Within r²SCAN, Fᵢ in silicon (in the lowest-lying minimum on its diffusion path) (remark: this method missed its lab check) is found to have an isotropic principal value of the elastic dipole (positive if it expands the crystal) (charge -1, Fermi level at the valence band top) of 3.5 eV.